HfZrO4 [Pc], interstitial H next to interstitial O, polar orthorhombic phase, Hf and Zr in alternate (001) planes, charge -1, on the O site with 2 Hf at 2.04 to 2.14 Å and 1 Zr at 2.17 Å, atom: O with 2 Hf at 2.05 to 2.07 Å, 1 Zr at 2.18 Å and 5 O at 2.35 to 2.65 Å, part of the defect by r²SCAN -> ground-state Bader charge of O -1.28 e
bare RuAl(110), O atom (bonded to Mo) of intact adsorbed MoO2Cl2, coverage 1.00 per nm² by r2SCAN on r2SCAN+rVV10 geometries (remark: partly dissociated, with a bond stretched by over 18%; at best metastable, as a reacted form is lower) -> Bader charge on O in the ground state -0.78 e, Bader charge on O in the core-hole state, including the charge of the hole -0.58 e, Bader electrons gained by the adsorbate upon core-hole creation (overestimates the charge transfer) 0.92
bixbyite In$_{2}$O$_{3}$, (Ga$_{\mathrm{In}}$–F$_{\mathrm{O}}$) defect complex, +1 charge state, on the indium site with 6 oxygen neighbors between 2.13 and 2.23 Å by r²SCAN -> q$_{Bader}$(O) for one atom 3.3 Å from the defect center -1.28 e, q$_{Bader}$(O) for one atom 3.4 Å from the defect center -1.28 e, q$_{Bader}$(In) for one atom 3.6 Å from the defect center 1.94 e, q$_{Bader}$(O) for one atom 3.9 Å from the defect center -1.28 e, q$_{Bader}$(O) for one atom 4.1 Å from the defect center -1.29 e, q$_{Bader}$(O) for one atom 4.2 Å from the defect center -1.29 e
(0001)-oriented α-Al$_{2}$O$_{3}$ with its surface hydroxylated to 15.3 bridging OH per nm², surface O atom (bonded to H and 2 Al, and to Al of the adsorbate; donating 2 H bonds to O; 0.1 Å above the adsorbate-free surface's top heavy atom) beside intact adsorbed AlMe2Cl, coverage = 0.73/nm2 by r2SCAN on r2SCAN+rVV10 geometries -> Bader charge on O in the ground state -1.56 e, Bader charge on O in the core-hole state, including the charge of the hole -0.96 e